Calculated properties

biaxially strained Cl-covered Si(001)-(2×1), ε = +1.5%, reaction SiH4(g) + Cl* → H* + SiH3Cl(g) (exchange with a surface group; the two bonds swap partners) at a surface Si atom, cell cross-section 2.44 nm² parallel to the surface
functional: HSE06-D3(BJ)//r2SCAN+rVV10
remark: not checked against measurements
ΔE‡ (from the adsorbed state): 1.49 eV
transition-state energy relative to the separated reactants: 1.31 eV
reverse barrier from the adsorbed products: 1.39 eV
overall barrier height, largest energy difference between any state and a later, higher one, counting desorption: 1.49 eV

non-crystalline InGaZnO4 with 6.9 surface OH groups per square nanometer, reaction O-H* + Ru(EtCp)2 → O-Ru(EtCp)* + EtCpH (Ru(EtCp)2 = bis(ethylcyclopentadienyl)ruthenium), cell footprint 1.16 nm²
functional: rev-vdW-DF2//r2SCAN+rVV10
remark: r2SCAN+rVV10 missed its lab check on barriers; crowded by its periodic images; one patch of a glass that a learned potential made; the slab has a lower form
barrier height measured from the adsorbed state: 1.79 eV

biaxially strained Cl-covered Si(001)-(2×1), ε = −1.5%, reaction Ge (second layer) + Si (top layer) → Ge (top layer) + Si (second layer) (direct exchange between the top two layers; the two bonded atoms swap places directly, with no adatom or vacancy to help), cell cross-section 2.29 nm² parallel to the surface
functional: rev-vdW-DF2//r2SCAN+rVV10
remark: not checked against measurements
energy barrier: 3.17 eV
reverse barrier: 2.86 eV

bare α-quartz SiO2(0001), closed by siloxane bridges, reaction HfCl4 → HfCl3* + Cl* (dissociative adsorption), cell cross-section 1.44 nm² parallel to the surface
functional: RPBE//r2SCAN+rVV10
remark: r2SCAN+rVV10 missed its lab check on barriers; a lower path may exist; may be largely strain; the saddle may be that of another motion
ΔE‡ (from the adsorbed state): 4.36 eV
transition-state energy relative to the separated reactants: 4.60 eV
reverse barrier: 0.60 eV
overall barrier height, largest energy difference between any state and a later, higher one: 4.60 eV

bare Mo(110) slab, reaction MoOCl4 → MoCl4* + O* at a full inhibitor layer of butanal (bound by butanal → C4H7O* + ½ H2; 5.9 per nm²), cell footprint 1.54 nm²
functional: optB88-vdW//r2SCAN+rVV10
remark: not checked against measurements; an unconfirmed saddle; its electronic state is in doubt; the adsorbed precursor is ionized, so this holds only at about one per cell
barrier height measured from the adsorbed state: 2.16 eV

clean AlN(0001)-(2×2) surface with Al adatoms, reaction NH3(g) → NH2* + H* (dissociative adsorption; NH2 goes to the Al rest atom and H to the Al adatom) at an adatom and the nearest rest atom (bare Al and bare Al), calculated in a cell of 1.00 square nanometers
functional: HSE06-D3(BJ)//r2SCAN+rVV10
remark: r2SCAN+rVV10 missed its lab check on barriers
intrinsic activation energy (adsorbed state to transition state): 1.04 eV
transition-state energy relative to the separated reactants: -1.15 eV
reverse barrier: 0.94 eV

a-Si2N2O with mixed termination (1.7 NH2 + 3.4 OH + 3.4 NH per nm²), reaction O-H* + HfCl4 → O-HfCl3* + HCl, cell footprint 1.18 nm²
functional: rev-vdW-DF2//r2SCAN+rVV10
remark: r2SCAN+rVV10 missed its lab check on barriers; includes a surface proton's move; its edge-sharing tetrahedra may be unusually reactive; one patch of a glass that a learned potential made; the saddle may be that of another motion; the slab has a lower form
barrier height measured from the adsorbed state: 0.92 eV

bare Co(0001) slab, reaction Ru(C6H6)(chd) → Ru(chd)* + C6H6* (Ru(C6H6)(chd) = (benzene)(1,3-cyclohexadiene)ruthenium), cell footprint 0.84 nm²
functional: RPBE//r2SCAN+rVV10
remark: r2SCAN+rVV10 missed its lab check on barriers; a higher saddle may lie on the way; crowded by its periodic images; the adsorbed molecule has a nearly broken bond; the saddle may be that of another motion
barrier height measured from the adsorbed state: 0.49 eV

pristine TiN(100), reaction Ru(tmm)(CO)3 → Ru(tmm)(CO)2* + CO* (Ru(tmm)(CO)3 = tricarbonyl(trimethylenemethane)ruthenium) at a full inhibitor layer of pivalic acid (bound by tBuCOOH → C5H9O2* + ½ H2; 3.9 per nm²), cell footprint 1.78 nm²
functional: rev-vdW-DF2//r2SCAN+rVV10
remark: not checked against measurements; from a constrained structure, not a true saddle; its electronic state is in doubt; the reference layer relaxed to a lower form
barrier height measured from the adsorbed state: 6.19 eV

β-Si3N4(0001) slab capped with 6.0 NH2/nm² and 6.0 NH/nm², etch step (*N)2(*NH)SiF + H2S(g) → (*N)2SiF(SH)···*NH2 (H2S adding across the Si-N back bond (to *NH)), computational cell spanning 1.50 nm² in the surface plane
functional: RPBE//r2SCAN+rVV10
remark: r2SCAN+rVV10 missed its lab check on barriers
barrier height ΔE‡ above the adsorbed pre-reaction complex: 1.64 eV
transition-state energy relative to the separated reactants: 1.65 eV
E_a,rev (from an intermediate): 0.67 eV
ΔE‡_overall (maximum of E_j − E_i with state j after state i): 1.67 eV

non-crystalline Al2O3, reaction Al-O + H2S → Al-SH + H-O of one molecule with one Al-O bond, at the bond giving the lowest saddle point located
functional: r2SCAN+rVV10
remark: barely checked against measurements; a learned potential made the glass; probably about 0.2 eV too low, to judge by coupled cluster on molecules; the search is unsure in glasses with a metal; the molecule may have easier ways to react; the attacked bond doesn't fully break; a higher saddle may lie on the way
E_a (from the molecule's lowest state next to the bond): 0.32 eV

H-terminated 4H-SiC(000-1) (except at the reaction site), reaction CH3* + H* → CH2* + H2(g) (elimination from an adsorbed fragment; the group's H leaves with the other site's H) at two neighbouring top atoms (C-CH3 and C-H), calculated in a cell of 0.98 square nanometers
functional: r2SCAN+rVV10
remark: not checked against measurements
energy barrier: 4.05 eV
reverse barrier from the adsorbed products: 0.17 eV

Ge(100)-(2×1):SH,H with one SH and one H per dimer and the SH groups aligned along one side of the row, reaction S-H* + HfCl4 → S-HfCl3* + HCl (first ligand exchange), cell cross-section 1.28 nm² parallel to the surface
functional: rev-vdW-DF2//r2SCAN+rVV10
remark: r2SCAN+rVV10 missed its lab check on barriers; no saddle was found
ΔE‡ (from the adsorbed state): 0.94 eV
overall barrier height, largest energy difference between any state and a later, higher one, counting desorption: 0.94 eV

β-ZrF4(100), ligand transfer F* + SiCl4 → Cl* + SiFCl3, which hands Cl to a top Zr atom (originally bonded to 6 F), 1.54 nm² cell
functional: rev-vdW-DF2//r2SCAN+rVV10
remark: r2SCAN+rVV10 missed its lab check on barriers
barrier height measured from the adsorbed state: 0.90 eV
transition-state energy relative to the separated reactants: 0.55 eV
reverse barrier from the adsorbed products: 0.95 eV
maximum energy climb along the path through desorption, from any state to a later one: 0.90 eV

bare W(110), reaction MoOF4 → MoF4* + O* at a full inhibitor layer of acetic acid (bound by AcOH → C2H3O2* + ½ H2; 7.4 per nm²), 1.48 nm² cell
functional: r2SCAN+rVV10
remark: not checked against measurements; from a constrained structure, not a true saddle; the adsorbed precursor is ionized, so this holds only at about one per cell; the inhibitors move aside, over an unknown barrier
barrier height measured from the adsorbed state: 2.05 eV

H-covered GaP(001), 2×2 reconstructed, reaction In(CH3)3(g) + H* → In(CH3)2* + CH4(g) (exchange with a surface group; the molecule's C atom bonds to the surface group's H atom, and the rest of the molecule stays on the surface) at a surface P atom, one H atom per surface dimer, 1.18 nm² supercell
functional: ωB97M-V//r2SCAN+rVV10
remark: not checked against measurements
ΔE‡ (from the adsorbed state): 1.13 eV
transition-state energy relative to the separated reactants: 0.14 eV
reverse barrier from the adsorbed products: 1.91 eV
overall barrier height, largest energy difference between any state and a later, higher one, counting desorption: 1.13 eV

clean (001)-oriented Si0.25Ge0.75 surface with a 2×1 surface unit cell, reaction SiH3CH3(g) → SiH2CH3* + H* (dissociative adsorption) at the two atoms of one dimer (bare Si and bare Si), cell cross-section 2.51 nm² parallel to the surface
functional: RPBE//r2SCAN+rVV10
remark: r2SCAN+rVV10 missed its lab check on barriers; one random arrangement of the alloy
ΔE‡ (from the adsorbed state): 0.18 eV
transition-state energy relative to the separated reactants: 0.35 eV
reverse barrier: 1.90 eV
overall barrier height, largest energy difference between any state and a later, higher one: 0.35 eV

surface-chlorinated monoclinic HfO2(-111) (Cl coverage: 9.2 atoms/nm²), ligand transfer Cl* + Hhfac → hfac* + HCl, which hands hfac to a top Hf atom (originally bonded to 4 O and 3 Cl), simulation cell with a 1.31 nm² cross-section parallel to the surface
functional: HSE06-D3(BJ)//r2SCAN+rVV10
remark: r2SCAN+rVV10 missed its lab check on barriers; a lower path may exist; includes the strain of a crowded layer; the saddle may be that of another motion
barrier height measured from the adsorbed state: 1.42 eV
transition-state energy relative to the separated reactants: 0.89 eV
maximum energy climb along the path through desorption, from any state to a later one: 1.42 eV